Simulation summary

## Ta(N(CH3)2)3 adsorbed on Si-terminated TaSi2(10-12)
rev-vdW-DF2 results
smallest bond length between Ta of the adsorbate and Si of the surface: 2.54 angstrom
nearest-neighbour distance from adsorbate Ta to surface Ta: 3.22 angstrom
smallest bond length between N of the adsorbate and Si of the surface: 1.83 angstrom
maximum Ta-N bond length within the adsorbate: 2.54 angstrom
maximum C-N bond length within the adsorbate: 1.48 angstrom

## TaF5 on clean Si(100)-p(2×2) with buckled dimers, adsorbed without dissociation, 0.85/nm²
r2SCAN+rVV10 results
remark: partly dissociated, with a bond stretched by over 18%
shortest Ta_ads–Si_surf bond distance: 2.70 angstrom
shortest F_ads–Si_surf bond distance: 1.71 angstrom
largest-magnitude change in Ta-F bond length on adsorption (signed): 0.450 angstrom